DFT results

Within rev-vdW-DF2, Se5 Sn4 Te3 Zn4 (#35) (Cmm2 atomic arrangement with 42% mixed pairs) (remark: doubtful: a label or description may not fit the structure that was computed) is found to have a configurational energy relative to the ordered Cmm2 structure containing 58% unlike pairs of 0.300 meV atom⁻¹.